Computed values

Crystal & Symmetry & Theory & Result \\
\hline
CaNp$_{2}$Cl$_{8}$ & C2/m, no. 12 & r2SCAN+rVV10 & single-layer ionization energy (IE) 5.80 eV; electron affinity of an isolated layer 3.93 eV; monolayer thickness excluding van der Waals radii 4.02 angstrom; bulk interlayer spacing 5.85 angstrom; closest interlayer contact distance 3.56 angstrom \\
Ca$_{3}$GeI$_{8}$ & R$\bar{3}$m, no. 166 & r2SCAN+rVV10 & single-layer ionization energy (IE) 6.46 eV; electron affinity of an isolated layer 3.19 eV; monolayer thickness excluding van der Waals radii 3.59 angstrom; monolayer strain on release from the crystal 0.0 %; bulk interlayer spacing 6.98 angstrom; closest interlayer contact distance 4.25 angstrom \\
ScSb2S4Br & C2/m & r2SCAN+rVV10 & single-layer ionization energy (IE) 6.05 eV; electron affinity of an isolated layer 4.23 eV; monolayer thickness excluding van der Waals radii 4.56 angstrom; bulk interlayer spacing 5.83 angstrom; closest interlayer contact distance 3.37 angstrom \\
CrTaS$_{4}$ & P2/m, no. 10 & r2SCAN+rVV10 & single-layer ionization energy (IE) 6.08 eV; electron affinity of an isolated layer 5.96 eV; monolayer thickness excluding van der Waals radii 2.88 angstrom; monolayer strain on release from the crystal 0.0 %; bulk interlayer spacing 5.94 angstrom; closest interlayer contact distance 3.62 angstrom \\
SrOs$_{2}$O$_{8}$ & C2/m, no. 12 & r2SCAN+rVV10 & single-layer ionization energy (IE) 5.72 eV; electron affinity of an isolated layer 5.34 eV; M$_{tot}$ (monolayer) 2 μB per formula unit; monolayer thickness excluding van der Waals radii 6.87 angstrom; bulk interlayer spacing 4.76 angstrom; closest interlayer contact distance 2.97 angstrom \\
HgGeBr$_{4}$ & C2/m, no. 12 & r2SCAN+rVV10 & single-layer ionization energy (IE) 6.66 eV; electron affinity of an isolated layer 4.70 eV; monolayer thickness excluding van der Waals radii 3.25 angstrom; bulk interlayer spacing 6.31 angstrom; closest interlayer contact distance 3.85 angstrom \\
Bi2Te3 & P-3m1 & r2SCAN+rVV10 & single-layer ionization energy (IE) 5.64 eV; electron affinity of an isolated layer 4.36 eV; monolayer thickness excluding van der Waals radii 7.53 angstrom; monolayer strain on release from the crystal 0.0 %; bulk interlayer spacing 10.75 angstrom; closest interlayer contact distance 4.08 angstrom \\
K$_{2}$CaSn$_{2}$S$_{4}$ & C2/m, no. 12 & r2SCAN+rVV10 & single-layer ionization energy (IE) 4.82 eV; electron affinity of an isolated layer 2.29 eV; monolayer thickness excluding van der Waals radii 5.89 angstrom; bulk interlayer spacing 8.15 angstrom; closest interlayer contact distance 3.23 angstrom \\
PbAt2 & R-3m & r2SCAN+rVV10 & single-layer ionization energy (IE) 6.10 eV; electron affinity of an isolated layer 3.71 eV; monolayer thickness excluding van der Waals radii 3.95 angstrom; monolayer strain on release from the crystal 0.0 %; bulk interlayer spacing 7.31 angstrom; closest interlayer contact distance 4.28 angstrom \\
PtS$_{2}$O$_{6}$F$_{2}$ & P$\bar{3}$, no. 147 & r2SCAN+rVV10 & single-layer ionization energy (IE) 6.50 eV; electron affinity of an isolated layer 4.52 eV; M$_{tot}$ (monolayer) 2 μB per formula unit; monolayer thickness excluding van der Waals radii 6.48 angstrom; monolayer strain on release from the crystal -0.2 %; bulk interlayer spacing 6.98 angstrom \\
YSiTe3 & P-31m & r2SCAN+rVV10 & single-layer ionization energy (IE) 5.95 eV; electron affinity of an isolated layer 4.68 eV; monolayer thickness excluding van der Waals radii 3.87 angstrom; monolayer strain on release from the crystal 0.0 %; bulk interlayer spacing 7.29 angstrom; closest interlayer contact distance 4.18 angstrom \\
HfSnF$_{6}$ & P2/c, no. 13 & r2SCAN+rVV10 & single-layer ionization energy (IE) 7.12 eV; electron affinity of an isolated layer 1.69 eV; monolayer thickness excluding van der Waals radii 4.49 angstrom; bulk interlayer spacing 5.13 angstrom; closest interlayer contact distance 2.81 angstrom \\
germanium diiodide & R$\bar{3}$m, no. 166 & r2SCAN+rVV10 & single-layer ionization energy (IE) 6.01 eV; electron affinity of an isolated layer 3.59 eV; monolayer thickness excluding van der Waals radii 3.50 angstrom; monolayer strain on release from the crystal 0.0 %; bulk interlayer spacing 6.95 angstrom; closest interlayer contact distance 4.22 angstrom \\
Cd$_{2}$SnBr$_{6}$ & C2/m, no. 12 & r2SCAN+rVV10 & single-layer ionization energy (IE) 6.54 eV; electron affinity of an isolated layer 3.43 eV; monolayer thickness excluding van der Waals radii 3.34 angstrom; bulk interlayer spacing 6.32 angstrom; closest interlayer contact distance 3.68 angstrom \\
TeSe$_{2}$ & R$\bar{3}$m, no. 166 & r2SCAN+rVV10 & single-layer ionization energy (IE) 5.73 eV; electron affinity of an isolated layer 5.06 eV; monolayer thickness excluding van der Waals radii 3.32 angstrom; monolayer strain on release from the crystal -0.2 %; bulk interlayer spacing 6.26 angstrom; closest interlayer contact distance 3.71 angstrom \\
SrGe$_{2}$I$_{6}$ & C2/m, no. 12 & r2SCAN+rVV10 & single-layer ionization energy (IE) 6.32 eV; electron affinity of an isolated layer 3.67 eV; monolayer thickness excluding van der Waals radii 3.72 angstrom; monolayer strain on release from the crystal 0.0 %; bulk interlayer spacing 7.00 angstrom; closest interlayer contact distance 4.08 angstrom \\
Sb$_{4}$O$_{5}$Cl$_{2}$ & P2$_{1}$/c, no. 14 & r2SCAN+rVV10 & single-layer ionization energy (IE) 7.08 eV; electron affinity of an isolated layer 3.53 eV; monolayer thickness excluding van der Waals radii 5.77 angstrom; bulk interlayer spacing 6.18 angstrom; closest interlayer contact distance 3.24 angstrom \\
AuAlS$_{2}$ & Pccm, no. 49 & r2SCAN+rVV10 & single-layer ionization energy (IE) 5.33 eV; electron affinity of an isolated layer 2.96 eV; monolayer thickness excluding van der Waals radii 2.55 angstrom; bulk interlayer spacing 4.53 angstrom; closest interlayer contact distance 3.31 angstrom \\
Ag2HfCl6 & P-31m & r2SCAN+rVV10 & single-layer ionization energy (IE) 7.05 eV; electron affinity of an isolated layer 4.06 eV; monolayer thickness excluding van der Waals radii 2.91 angstrom; monolayer strain on release from the crystal 0.0 %; bulk interlayer spacing 5.89 angstrom; closest interlayer contact distance 3.60 angstrom \\
BiTe$_{2}$ & C2/m, no. 12 & r2SCAN+rVV10 & single-layer ionization energy (IE) 5.10 eV; electron affinity of an isolated layer 4.18 eV; monolayer thickness excluding van der Waals radii 3.71 angstrom; bulk interlayer spacing 5.19 angstrom; closest interlayer contact distance 3.60 angstrom \\
Pb$_{2}$MnBr$_{6}$ & C2/m, no. 12 & r2SCAN+U+rVV10 & single-layer ionization energy (IE) 7.06 eV; electron affinity of an isolated layer 3.65 eV; M$_{tot}$ (monolayer) 5 μB per formula unit; monolayer thickness excluding van der Waals radii 3.45 angstrom; bulk interlayer spacing 5.64 angstrom; closest interlayer contact distance 3.54 angstrom \\
PuS$_{2}$Br$_{2}$ & C2/m, no. 12 & r2SCAN+rVV10 & single-layer ionization energy (IE) 6.53 eV; electron affinity of an isolated layer 5.79 eV; M$_{tot}$ (monolayer) 4 μB per formula unit; monolayer thickness excluding van der Waals radii 4.04 angstrom; bulk interlayer spacing 6.48 angstrom; closest interlayer contact distance 3.60 angstrom \\
Pd$_{2}$SnO$_{6}$ & C2/m, no. 12 & r2SCAN+rVV10 & single-layer ionization energy (IE) 8.06 eV; electron affinity of an isolated layer 6.18 eV; monolayer thickness excluding van der Waals radii 2.01 angstrom; monolayer strain on release from the crystal -0.6 %; bulk interlayer spacing 4.23 angstrom; closest interlayer contact distance 2.85 angstrom \\
MnSnI$_{4}$ & C2/m, no. 12 & r2SCAN+U+rVV10 & single-layer ionization energy (IE) 5.75 eV; electron affinity of an isolated layer 3.22 eV; monolayer thickness excluding van der Waals radii 3.58 angstrom; monolayer strain on release from the crystal 0.0 %; bulk interlayer spacing 6.90 angstrom; closest interlayer contact distance 4.11 angstrom \\
NiPt$_{3}$Se$_{8}$ & R$\bar{3}$m, no. 166 & r2SCAN+rVV10 & single-layer ionization energy (IE) 5.77 eV; electron affinity of an isolated layer 4.96 eV; monolayer thickness excluding van der Waals radii 2.70 angstrom; monolayer strain on release from the crystal -0.3 %; bulk interlayer spacing 5.69 angstrom; closest interlayer contact distance 3.67 angstrom \\
chromium antimony triselenide & P2$_{1}$/m, no. 11 & r2SCAN+rVV10 & single-layer ionization energy (IE) 5.17 eV; electron affinity of an isolated layer 4.70 eV; M$_{tot}$ (monolayer) 3 μB per formula unit; monolayer thickness excluding van der Waals radii 6.46 angstrom; monolayer strain on release from the crystal 0.0 %; bulk interlayer spacing 9.48 angstrom \\
ZrIBr & P2$_{1}$/m, no. 11 & r2SCAN+rVV10 & single-layer ionization energy (IE) 4.42 eV; electron affinity of an isolated layer 3.93 eV; monolayer thickness excluding van der Waals radii 4.06 angstrom; monolayer strain on release from the crystal 0.0 %; bulk interlayer spacing 7.12 angstrom; closest interlayer contact distance 3.79 angstrom \\
CeSe2I2 & C2/m & r2SCAN+rVV10 & single-layer ionization energy (IE) 6.16 eV; electron affinity of an isolated layer 5.39 eV; monolayer thickness excluding van der Waals radii 4.37 angstrom; bulk interlayer spacing 7.10 angstrom; closest interlayer contact distance 4.03 angstrom \\
calcium bromide iodide & P2$_{1}$/m, no. 11 & r2SCAN+rVV10 & single-layer ionization energy (IE) 7.14 eV; electron affinity of an isolated layer 2.57 eV; monolayer thickness excluding van der Waals radii 3.63 angstrom; bulk interlayer spacing 6.81 angstrom; closest interlayer contact distance 4.13 angstrom \\
tin(IV) sulfide & R$\bar{3}$m, no. 166 & r2SCAN+rVV10 & single-layer ionization energy (IE) 7.11 eV; electron affinity of an isolated layer 5.16 eV; monolayer thickness excluding van der Waals radii 2.93 angstrom; monolayer strain on release from the crystal 0.0 %; bulk interlayer spacing 6.69 angstrom; closest interlayer contact distance 3.75 angstrom \\
PdPt$_{3}$S$_{8}$ & R$\bar{3}$m, no. 166 & r2SCAN+rVV10 & single-layer ionization energy (IE) 6.64 eV; electron affinity of an isolated layer 5.21 eV; monolayer thickness excluding van der Waals radii 2.50 angstrom; monolayer strain on release from the crystal -0.2 %; bulk interlayer spacing 5.52 angstrom; closest interlayer contact distance 3.64 angstrom \\